Task: estimate the r2SCAN+rVV10 result for tetragonal P42/nmc Hf0.5Zr0.5O2 with Y and P substituting 3.12% and 3.12% of the cations, respectively (zero stress, one Hf15Zr15YPO64 special quasirandom structure (SQS)).
Answer: effective coordination number of P 4.0, average bond length of P 1.564 Å, effective coordination number of O 3.2 and average bond length of O 2.106 Å